Calculated properties

| compound | space group | system | method | remark | defect–dislocation binding energy for q = +1, positive for attraction [eV] | defect–dislocation binding energy for q = -1, positive for attraction [eV] |
|---|---|---|---|---|---|---|
| Si | Fd-3m | F interstitial at the Lomer dislocation, Burgers vector 1/2⟨110⟩, line along ⟨110⟩, glide plane (001), core structure: 5/7 ring, one defect per 15.4 Å of line | r2SCAN meta-GGA | this method missed its lab check; the crystal between the cell's cores is strongly sheared | 1.16 | 1.46 |